First-principles data

## decomposition of adsorbed CHCC to adsorbed CH and adsorbed C2 on the W(110) surface
harmonic transition-state theory on optB88-vdW//rev-vdW-DF2 results
remark: the same calculation in rev-vdW-DF2 missed its lab check on barriers
log10 of the rate constant of the forward reaction in s⁻¹ at 200 °C: 9.9
log10 of the rate constant of the forward reaction in s⁻¹ at 300 °C: 10.5
log10 of the rate constant of the forward reaction in s⁻¹ at 400 °C: 10.9
log10(k<sub>rev</sub>/s⁻¹) at 300 °C, per site at unit coverages: -1.1

## the gas-phase dissociative electron attachment e⁻ + RhCp(C2Me2)(CO) → RhCp(CO)⁻ + MeC≡CMe, C2Me2: 2-butyne
PBE0-D3(BJ)//ωB97X-D3(BJ) results
remark: not checked against measurements
thermochemical threshold at 0 K: 0.44 eV

## CH<sub>3</sub>CH<sub>2</sub>O_ad on the ruthenium (0001) facet already bearing Cp ligands at a surface density of 1.9 nm⁻², supercell area of 1.59 nm²
rev-vdW-DF2 results
remark: this method missed its lab check on clean surfaces
E<sub>form</sub> (ref. CH<sub>4</sub>(g), H<sub>2</sub>O(g), H<sub>2</sub>(g)): 0.90 eV

## a-InGaZnO<sub>4</sub> (low density, 5.24 g/cc), O atom (bonded to 2 Ga and 1 Zn at 1.80 to 2.14 Å), non-defective cell, melt-quench realization 6
HSE06 on r²SCAN geometries results
remark: such values missed their lab check; a learned potential made the glass
¹⁷O quadrupole coupling C_Q (eQV_zz/h): -4.00 MHz

## gaseous MoF3(NH2), name: amidotrifluoromolybdenum
ωB97M-V//ωB97X-D3(BJ) results
cation relaxation energy (E<sub>relaxed</sub> − E<sub>neutral</sub> geometry): -0.63 eV
change in anion energy upon geometry optimization from the neutral structure: -0.95 eV

## single Cu adatom on monolayer MoS2 under 3% of biaxial tension
r²SCAN+rVV10 results
remark: may depend on the cell and k-mesh
nearest S neighbor distance in the transition-state geometry of the most favorable hop: 2.15 Å
adatom height at the transition state of the easiest hop, relative to the clean surface's outermost atom: 1.28 Å
atoms-in-molecules (AIM) charge at the saddle point of the minimum-barrier hop: 0.58 e
absolute Hirshfeld spin moment of the adatom at the saddle point of the easiest hop: 0.02 Bohr magnetons

## a free-standing (001) film of 2 cation layers cut from polar orthorhombic (Pca21) Hf0.5Zr0.5O2, polar axis c, Hf and Zr in alternate planes, bare, faces named by its polarization as cut
HSE06 on r²SCAN+rVV10 geometries results
remark: not checked against measurements; the film left that phase as it relaxed, and what it became depends on the search
surface excess energy per unit area relative to the parent crystal, averaged over both sides: 1.207 J/m²
energy with respect to the bulk monoclinic (P21/c) phase: 1063.0 meV per cation
vacuum level offset ΔE<sub>vac</sub> (positive polar face minus negative polar face): 0.00 eV

## gas-phase reaction LuEt3 → LuEt2 + Et
a collision-limit estimate on ωB97M(2)//PBE0-D3(BJ) results
remark: not checked against measurements
log10 of an upper bound on the high-pressure rate constant in s⁻¹ at 200 °C: -8.9
log10 of an upper bound on the high-pressure rate constant in s⁻¹ at 300 °C: -3.8
log10 of an upper bound on the high-pressure rate constant in s⁻¹ at 400 °C: -0.2

## zinc-blende Si<sub>0.5</sub>Ge<sub>0.5</sub>, silicon-site yttrium, ordered-alloy cell, N↑ − N↓ equivalent to 0 μB with defect charge +1 and 1 μB with defect charge 0
r2SCAN meta-GGA results
remark: such values missed their lab check
energy released on relaxing charge state +1 from the equilibrium geometry of charge state 0 to its own: 0.28 eV
energy released on relaxing charge state 0 from the equilibrium geometry of charge state +1 to its own: 0.11 eV

## titanium monocarbide (TiC) (space group Fm-3m, no. 225), random distribution of titanium vacancies, mean over directions with stationary atoms, defect-to-lattice-site ratio 12.0:100, or 24% of the titanium positions
LDA + Kubo-Greenwood on PBEsol geometries results
remark: not checked against measurements; many defects may have changed form on relaxing; some light atoms bonded to each other; not fully relaxed
ρ<sub>0</sub>: 259 μΩ·cm
specific residual resistivity of the defects ρ<sub>0</sub>/c: 22 μΩ cm per % of sites

## gaseous Se(vinyl), name: vinylselenium
CCSD(T)//ωB97X-D3(BJ) results
remark: not checked against measurements
vertical ionisation energy (VIE): 8.74 eV
vertical EA: 2.01 eV
adiabatic electron affinity EA_ad: 2.08 eV
vertical detachment energy of the anion: 2.09 eV

## H-precovered GaN(0001), neutral In atom on Ga's site, H-covered to 0.75 monolayer, 1.05 nm² periodic surface cell
r²SCAN+rVV10 results
mean length of the In atom's bonds to the host (in the top atomic layer (a covered site)): 2.17 Å
mean length of the In atom's bonds to the host (in the top atomic layer (a threefold site)): 2.07 Å
average indium–host bond length (indium in the third atomic layer): 2.11 Å
mean length of the In atom's bonds to the host (in the fifth atomic layer): 2.11 Å

## wurtzite zinc(II) oxide, oxygen-site selenium, charge +1, spin 1/2, about C1 symmetry, nucleus: O with 4 Zn at 1.93 to 2.02 Å, 3.21 Å from the atom with the most spin
DD-PBE0 on HSE06 geometries results
isotropic ¹⁷O hyperfine constant A<sub>iso</sub>: -14.9 MHz
oxygen-17 anisotropic hyperfine constant b, defined by A∥ = a + 2b: -14.5 MHz
¹⁷O NQCC: -1.12 MHz
atomic spin population (Voronoi partitioning): 0.086 electrons

## O-deficient site (V_O) with added N close to the a-HfO<sub>2</sub>/a-InGa<sub>3</sub>Zn<sub>2</sub>O<sub>8</sub> interface, z = 2.5 Å into amorphous InGa<sub>3</sub>Zn<sub>2</sub>O<sub>8</sub>, with z = 0 at interface 1
HSE06 hybrid DFT results
remark: one site in one model; the glass itself may hold the carrier; includes a wider rearrangement of the stack; this method missed its lab check
(+1/0) charge transition level above the a-InGa<sub>3</sub>Zn<sub>2</sub>O<sub>8</sub> VBM: 2.31 eV
(0/-1) charge transition level above the a-InGa<sub>3</sub>Zn<sub>2</sub>O<sub>8</sub> VBM: 2.52 eV

## gaseous NbI4, 10 Pa in N<sub>2</sub> diluent (100 Pa)
unimolecular rate theory on PBE0-D3(BJ) results
remark: the same calculation in ωB97M-V missed its lab check on main-group rates
upper bound on the total one-step unimolecular decomposition rate constant, as log10(k/s⁻¹), at 100 °C: -21.2
upper bound on the total one-step unimolecular decomposition rate constant, as log10(k/s⁻¹), at 200 °C: -13.7
upper bound on the total one-step unimolecular decomposition rate constant, as log10(k/s⁻¹), at 300 °C: -9.0
upper bound on the total one-step unimolecular decomposition rate constant, as log10(k/s⁻¹), at 400 °C: -5.8
temperature giving an upper bound of 0.01 s⁻¹ on the total first-order rate constant for one-step unimolecular decomposition: 585 °C

## first transition state in the aqueous cleavage of the Si-Si bond of Si(SiH3)2(OH)-SiH3 (a cluster model of silicon) by F⁻, 4 further explicit waters, etchant at 1 mol/L, associative path; at this point: Si-F forms
B3LYP-D4/C-PCM results
internuclear distance of the scissile Si–Si bond to the leaving group: 2.342 Å
magnitude of the imaginary vibrational frequency: 66 cm⁻¹
Si-F distance (forming bond): 2.298 Å
angle between the incoming and leaving groups at the reaction center: 76 degrees